Simulation summary

Formula; Space group; Theory; V/N [A^3/atom]
CsBeSiH₅; Pnnm; r2SCAN; 18.0
Mg₃Zn₅Mo₈O₃₁(O₂); Pm; r2SCAN; 13.2